When diffusion of Al along the Cu(111)–Mo(110) coincidence boundary (matched at 10:8 surface cells, rotated by 5.3°, Mo strained by 0.3% and -1.7%) is calculated with r2SCAN meta-GGA (remark: this method missed its lab check; an idealized interface), the Em of the Al–vacancy complex on Cu sites, ∥ [-101] is 0.92 eV and the Em of the Al–vacancy complex on Cu sites, ∥ [1-21] is 0.87 eV.